Calculated properties

Zr3O [P6_322], +1.5% biaxial strain in the (10-10) plane by PBEsol → energy relative to the unstrained structure 5.037 meV per atom, mean in-plane normal stress in the tension-positive convention 3.252 GPa
ordered AlP0.6As0.4 [R3m], +1% uniaxial strain along [0001] by GFN1-xTB (tight binding) → energy relative to the unstrained structure 0.761 meV per atom, stress along the uniaxial loading direction (positive for tension) 1.128 GPa
ordered LiTa0.5Nb0.5O3 [Amm2], +3% biaxial strain in the (100) plane by PET-OMAD-S (machine-learned potential) → energy relative to the unstrained structure 7.957 meV per atom, mean in-plane normal stress in the tension-positive convention 2.965 GPa
SiC (carborundum) [Amm2], +2% biaxial strain in the (001) plane by PET-OMAD-S (machine-learned potential) → energy relative to the unstrained structure 9.248 meV per atom, mean in-plane normal stress in the tension-positive convention 6.562 GPa